Calculated properties

Compound & Space group & Case & Functional & Result \\
\hline
TaNbWSe4S2 & - & neutral Se monovacancy (VSe) (site 2 of 4) in a sheet, supercell size: 27 atoms & DFT (PBEsol) & calculated widest gap near the Fermi level 0.609 eV; calculated gap between filled and empty levels 0.000 eV \\
(110)-oriented L21 Co2FeSi surface & - & 6.0 Å thick film & PET-OMat-S (machine-learned potential) & surface energy 1.93 J/m² \\
orthorhombic ordered Ge1.5Si1.5C & Pmm2, orthorhombic & substitutional B impurity at the Ge site (BGe) (site 5 of 6), B doping level: 16.7% & GFN1-xTB (tight binding) & density of states within about 0.4 eV of the Fermi level 0.162 states/eV per atom \\
rhombohedral Li8HfO6 & R-3, rhombohedral & - & DFT (PBE) & volume 9.0 Å³ per atom \\